Within PET-OMat-S (machine-learned potential), FeHfScMg(110) surface in P4mm (10.8 Å thick film) is found to have a specific surface energy of 1.19 J/m^2. Within PET-OMat-S+D3(BJ) (machine-learned potential), a Bi atom occupying a Hg lattice site (site 1 of 2) in Hg3BeS4 in I-42m (1 of 24 replaced) is found to have a ΔE_sub of 0.28 eV. The (100) surface of CuIn2AsSe2 in I-4m2 (8.4 Å film) was studied in r2SCAN+D4, where its CBM depth below vacuum equals 4.41 eV. Within hybrid DFT (HSE06), Al3V12Ge in Pmmm is found to have a DOS near E_F (about ±0.4 eV) of 0.929 states/eV per atom. Within DFT (r2SCAN), a neutral H interstitial in Sn3Ir4La2Ge in P-4m2 (calculated in a cell of 30 atoms) is found to have a maximum host-atom displacement of 0.175 Å. Cr substituting for Sn in Ba3Sn2O7 in I4/mmm (1 in 4) was studied in DD-r2SCANH (remark: doubtful: the run may have ended in a false, metastable or unconverged electronic or spin state), where its calculated widest DOS gap near the Fermi level E_F equals 2.997 eV, its calculated occupied-unoccupied gap equals 0.000 eV and its maximum local spin moment equals 2.077 μB. Within TM, Rh2Ti2Y in I4/mmm is found to have a calculated bandgap of 0.00 eV. Within HSEsol, SnInAu2Ba in I-4m2 is found to have a DOS near E_F (about ±0.2 eV) of 0.389 states/eV per atom. HgAg2Br4(101) surface in I-42m (5.4 Å thick film) was studied in r2SCAN+SOC, where its ionization energy equals 6.66 eV. Within evGW0@r2SCAN, Sn substituting for Al in K2H2AlOF5 in Cmcm (1 in 4) is found to have a calculated widest DOS gap near the Fermi level E_F of 4.605 eV and a calculated occupied-unoccupied gap of 4.090 eV. A neutral Cu-site vacancy (next to 4 Cu and 6 Sn) in Sn4Cu5Au in P1 (calculated in a cell of 30 atoms) was studied in hybrid DFT (HSE06), where its DOS near E_F (about ±0.4 eV) equals 0.274 states/eV per atom. AlInSbAs(11-20) surface in P3m1 (4.3 Å thick film) was studied in N12, where its CBM depth below vacuum equals 3.30 eV.